| crystal | space group | method | incompressibility [GPa] |
|---|---|---|---|
| LaAgGa3 | I-4m2 | DFT (r2SCAN) | 82 |
| tetragonal PtPd6Cr | P4/mmm | DFT (r2SCAN) | 187 |
| cubic AlRuCoMn | F-43m | DFT (r2SCAN) | 181 |
| CoInSn | Fddd | DFT (r2SCAN) | 72 |